## Ni$_{5}$CaAs$_{3}$ (Cmcm)
DFT (r2SCAN) results
density of states at the Fermi energy: 0.48 per eV per atom

## Hg3GaI (P1)
r2SCAN+rVV10 results
volume per atom: 28.1 Å3/atom

## alpha-zirconium sulphate
DFT (r2SCAN) results
number of electrons in occupied 4d states per Zr atom: 1.7
centre of gravity of the occupied Zr 4d states with respect to the top of the valence band: -5.08 eV
number of electrons in occupied 3p states per S atom: 1.2
centre of gravity of the occupied S 3p states with respect to the top of the valence band: -6.45 eV
number of electrons in occupied 2p states per O atom: 4.9
centre of gravity of the occupied O 2p states with respect to the top of the valence band: -3.11 eV

## LiU3O8 (Amm2)
r2SCAN+U shifted to the HSE06 gap results
long-wavelength index of refraction: 2.15
clamped-ion dielectric permittivity ε(∞): 4.62
n(589 nm): 2.22
birefringence Δn at long wavelengths: 0.011
double refraction for 589 nm light: 0.009
V$_{d}$: 22

## CuLuCaSe$_{2}$S (Cmcm)
DFT (r2SCAN) results
E$_{f}$: -1.75 eV/atom

## BiPd (Cmc2$_{1}$)
DFT (r2SCAN) results
calculated SOC-corrected band gap: 0.00 eV
expt.: band gap = 0 eV (orthorhombic, a metal, no gap)

## YGaTeO6 (P-31c)
DFT (r2SCAN) results
in-plane (ab) electron effective mass: 0.47 mₑ
electron effective mass along c: 0.58 mₑ

## PtSi$_{4}$P$_{4}$ (P1)
r2SCAN shifted to the HSE06 gap results
calculated excess of the optical onset over the energy gap: 0.39 eV
lowest photon energy with direct absorption coefficient α$_{dir}$ ≥ 10 μm⁻¹: 0.95 eV
direct absorption coefficient at 589 nm: 33 per μm
ideal solar cell efficiency η (thickness L = 0.5 μm, direct absorption): 6.0 %